DFT results

optB88-vdW//rev-vdW-DF2 run on bromine adatom on the aluminum-terminated Al3Ti(110) surface (remark: the same calculation in rev-vdW-DF2 missed its lab check on binding energies) finished: harmonic free energy of adsorption at 10 Pa and 200 °C = -2.26 eV, harmonic free energy of adsorption at 10 Pa and 300 °C = -2.06 eV, harmonic free energy of adsorption at 10 Pa and 400 °C = -1.86 eV
r2SCAN meta-GGA run on InGaZnO4 in the amorphous state, Ga atom (bonded to 4 O; 2.56 Å from the defect) at interstitial H (charge -1; as a hydroxyl; nearest metals Zn at 2.5 Å, Ga at 2.6 Å, Ga at 2.6 Å, Zn at 2.7 Å and In at 3.0 Å) (remark: such values missed their lab check; a learned potential made the glass; it may ionize in a larger cell; metals trap two of the electrons, and in HSE06 such forms are almost never as stable as charge +1; includes a lasting rearrangement of the glass) finished: ⁷¹Ga quadrupole coupling constant (C_Q) = 7.9 MHz, electric field gradient asymmetry parameter = 0.47
r2SCAN meta-GGA run on amorphous indium gallium zinc oxide with an atomic ratio of In:Ga:Zn = 1:1:4, Ga atom (bonded to 4 O; 3.89 Å from the defect) at an O vacancy (charge 0; the missing O was bonded to 1 In, 1 Ga and 1 Zn; nearest metals In at 1.9 Å, Zn at 2.0 Å, Ga at 2.0 Å, Zn at 3.2 Å and Zn at 3.3 Å) (remark: not checked against measurements; a learned potential made the glass; it may ionize in a larger cell; with the core hole its sign may differ) finished: initial-state chemical shift of the Ga 1s binding energy from its mean in the defect-free film = -0.12 eV, ΔE_B(Ga 1s, initial state) with respect to the same site in the defect-free cell = -0.03 eV
ωB97M-V//r²SCAN+rVV10 with a CCSD(T) cluster correction run on OH-terminated α-cristobalite SiO2(101) (4.9 single silanols/nm²), etch step (*CH2)2(*O)SiF + H2O(g) → (*CH2)(*O)SiF(OH) + *CH3 (H2O breaking the Si-C back bond; CH2 in place of two of the site's O neighbours), 1.63 nm² supercell (remark: not checked against measurements) finished: adsorption energy of the unreacted molecule (negative = exothermic) = -0.54 eV, reaction energy with the separated reactants as the zero of energy = -0.58 eV
r2SCAN meta-GGA run on m-HfO2, point defect Co_Hf, net magnetization 3 μB (q = +2), 2 μB (q = +1), metastable geometry for q = +2 (remark: the same atoms are lower as another defect; the spin is unsure; one charge would lose its carrier to a band; such values missed their lab check) finished: accepting-mode phonon energy ħΩ for charge state +2, along the +2/+1 configuration coordinate = 23 meV, ΔE_rel at q = +1, initial geometry q = +2 = 0.63 eV, electron–phonon coupling strength (Huang–Rhys factor) in charge state +1, from the geometry of charge state +2 = 16, accepting-mode phonon energy ħΩ for charge state +1, along the +2/+1 configuration coordinate = 28 meV, spectral width of the emission at T = 0 K (e⁻ capture, initial q = +2) = 0.41 eV
DFT (PBEsol) run on a single Ru adatom on two layers of pseudomorphic Ru on Cu(111) (remark: not checked against measurements; a lower route may have been missed; the adatom is partly embedded, or the surface buckles under it; probably depends on the cell's size; functionals disagree on its spin; the added element's arrangement is assumed) finished: minimum activation energy for surface diffusion by hopping = 0.682 eV
r²SCAN + transition-state theory with r²SCAN vibrations run on Cu3Al [Pmmn], point defect Vac_Al, in the setting with a < b (remark: this method missed its lab check on diffusion in compounds; its lowest form is Cu vacancy plus Cu on Al's site) finished: log10(D_defect,a / cm² s⁻¹) at 300 °C = -12.4
r²SCAN+rVV10 run on β-Si3N4(0001) surface with 6.0 F atoms and 6.0 NH groups per nm², etch step (*N)2(*NH)SiF + H2O(g) → (*N)2SiF(OH)···*NH2 (H2O adding across the Si-N back bond (to *NH)), cell area 1.50 nm² (remark: charges from the smooth valence density) finished: Σq_Bader (gas-derived atoms, TS) = -0.12 e, overall Bader (AIM) charge on the atoms of gas-phase origin with the products adsorbed on the surface = -0.27 e
harmonic transition-state theory on RPBE//rev-vdW-DF2 run on CH3C(CH2)CH3* dissociation to CH3C(CH)CH3* + H* at the (10-11) surface of ruthenium finished: base-10 logarithm of the forward reaction rate constant in s⁻¹ at 200 °C = 10.4, base-10 logarithm of the forward reaction rate constant in s⁻¹ at 300 °C = 10.9, base-10 logarithm of the forward reaction rate constant in s⁻¹ at 400 °C = 11.3, log10 of the reverse reaction rate per site in s⁻¹ at unit coverages and 300 °C = 6.8, log10 of the reaction probability per gas-surface collision at 300 °C = -3.4
r2SCAN meta-GGA run on In-Ga-O in the amorphous phase (In:Ga at. ratio 1:1), In atom (bonded to 6 O; 3.99 Å from the defect) at interstitial H (charge -1; as H on metal; nearest metals Ga at 1.6 Å, Ga at 2.5 Å, Ga at 2.5 Å, In at 2.9 Å and Ga at 3.2 Å) (remark: such values missed their lab check, which had only other elements; a learned potential made the glass; usually not the lowest form at this charge) finished: ¹¹⁵In NQCC (C_Q) = 209 MHz, electric field gradient asymmetry parameter = 0.75
r2SCAN meta-GGA run on Al [Fm-3m], pulled along [100] under a steady isostatic pressure of 4 GPa, otherwise free to deform, stress and strain zeroed after pressurization (remark: past the first instability in r2SCAN) finished: true stress σ at a tensile strain of 20% = 16.1 GPa, true stress σ at a tensile strain of 22.5% = 17.3 GPa, true stress σ at a tensile strain of 25% = 18.2 GPa, true stress σ at a tensile strain of 27.5% = 18.8 GPa, true stress σ at a tensile strain of 30% = 19.2 GPa, true stress σ at a tensile strain of 32.5% = 19.3 GPa
r2SCAN meta-GGA run on SiGe (F-43m) with P on 3.12% of the Ge sites (7.3×10²⁰ cm⁻³), ordered alloy, periodic array of neutral dopants, at the undoped r2SCAN lattice, no spin-orbit coupling (remark: the same calculation in HSE06 missed its lab check) finished: optical effective mass for the same electron doping modeled by a rigid Fermi-level shift in the undoped host = 0.370 m₀, unscreened free-carrier plasma energy from rigid filling of the undoped host's conduction bands to the same electron concentration = 1.65 eV
r2SCAN meta-GGA run on amorphous indium gallium zinc oxide with an atomic ratio of In:Ga:Zn = 1:3:6, Ga atom (bonded to 4 O; 3.45 Å from the defect) at interstitial H (charge -1; as H on metal; nearest metals Zn at 1.6 Å, Zn at 1.7 Å, Ga at 2.3 Å, Zn at 2.8 Å and In at 3.1 Å) (remark: such values missed their lab check; a learned potential made the glass; usually not the lowest form at this charge) finished: ⁷¹Ga quadrupole coupling constant (C_Q) = -19.8 MHz, electric field gradient asymmetry parameter = 0.33
ωB97M-V//ωB97X-D3(BJ) run on gaseous Pt(CO)2(OH2), name: aquadicarbonylplatinum (remark: a structure keeps a stray imaginary mode) finished: positive-ion energy change on relaxing from the neutral's geometry = -0.95 eV
r2SCAN meta-GGA run on amorphous indium gallium zinc oxide with an atomic ratio of In:Ga:Zn = 1:3:2, O atom (bonded to 1 In, 1 Ga and 1 Zn; 2.19 Å from the defect) at interstitial H (charge +1; as a hydroxyl; nearest metals Ga at 2.3 Å, Zn at 2.7 Å, In at 2.7 Å, Ga at 2.9 Å and In at 2.9 Å) (remark: not checked against measurements; a learned potential made the glass; without the cell's charged background, about 0.2 eV higher per unit of positive charge; with the core hole its sign may differ) finished: initial-state chemical shift of the O 1s binding energy from its mean in the defect-free film = -0.09 eV, ΔE_B(O 1s, initial state) with respect to the same site in the defect-free cell = 0.17 eV
r²SCAN+rVV10 run on Si0.5Ge0.5(100)-(2×1), with one H on each dimer atom, etch step (*Ge)Si(OH)3 + H2O(g) → *GeH + Si(OH)4(g) (H2O breaking the last Si-Ge back bond; once the site has reacted with 2 H2O), at the Si that starts bonded to O at 1.63, O at 1.64, O at 1.64 and Ge at 2.39 Å, whose 2.39 Å bond breaks, 1.22 nm² cell (remark: not checked against measurements; one random arrangement of the alloy) finished: adsorption energy of the pre-reaction complex (negative if exothermic) = -0.48 eV